DFT results

Within RPBE, an ordered alloy with Li on 1 of 16 Mo sites in Mo (space group Im-3m) (neutral Mo15Li cell of symmetry Pm-3m, in tension along [100], other stresses relaxed) (remark: not checked against measurements; earlier instabilities weren't tested) is found to have an ideal strength in tension (first peak of the true stress vs. strain curve) of 23.7 GPa, an engineering strain corresponding to the ideal tensile strength of 13.3 % and a solute-induced relative change in the host's ideal strength in tension of -13.5 %.

An ordered alloy with Pb substituting for 1 of 16 W atoms in W (space group Im3̄m, No. 229) (W₁₅Pb (Pm-3m), neutral cell, [100] uniaxial tension with lateral and shear stresses relaxed) was studied in DFT (PBEsol) (remark: not checked against measurements; earlier instabilities weren't tested), where its ideal strength in tension (first peak of the true stress vs. strain curve) equals 20.7 GPa, its engineering strain corresponding to the ideal tensile strength equals 15 % and its solute-induced relative change in the host's ideal strength in tension equals -30.5 %.

the Σ3 (11-1)/(-1-15)[1-10] asymmetric tilt grain boundary in fcc Cu (pulled perpendicular to the grain boundary at fixed cross-section and 0 K, 39-site bicrystal cell, 2.5 Å across at minimum, grains 14 Å thick, energy cutoff of 450 eV) was studied in DFT (r2SCAN) (remark: not checked against measurements; usually a few % past an instability), where its σ_ideal (peak normal tensile stress) equals 17.3 GPa.

InP (space group P6₃mc, No. 186) (wurtzite, uniaxial tension along [101̄0], all other stress components relaxed) was studied in RPBE (remark: the same calculation in r2SCAN missed its lab check), where its ideal strength in tension (first peak of the true stress vs. strain curve) equals 9.20 GPa.

Within DFT (PBEsol), Ga₂O₃ (space group R3̄c, No. 167) (corundum phase, under uniaxial tensile stress in the [0001] direction) (remark: the same calculation in r2SCAN missed its lab check; in r2SCAN an instability sets in before the peak) is found to have an ideal strength in tension (first peak of the true stress vs. strain curve) of 46.6 GPa.

Within RPBE, GaN (space group F4̄3m, No. 216) ([111] tensile deformation with full transverse and shear relaxation) (remark: the same calculation in r2SCAN missed its lab check) is found to have an ideal strength in tension (first peak of the true stress vs. strain curve) of 26.2 GPa.

Al₂MgO₄ (space group Fd3̄m, No. 227) (spinel lattice, stretched along [111], with transverse and shear stresses relaxed) was studied in DFT (r2SCAN) (remark: this method missed its lab check), where its ideal strength in tension (first peak of the true stress vs. strain curve) equals 46.2 GPa and its σ_ideal/E equals 0.124.

Within RPBE, PtSi (space group Pnma, No. 62) (MnP-type phase, cell edges b < a < c, stretched along [010] with zero transverse and shear stresses) (remark: the same calculation in r2SCAN missed its lab check; in r2SCAN the structure is unstable, or nearly so, even before it's strained; earlier instabilities weren't tested) is found to have an ideal strength in tension (first peak of the true stress vs. strain curve) of 16.1 GPa.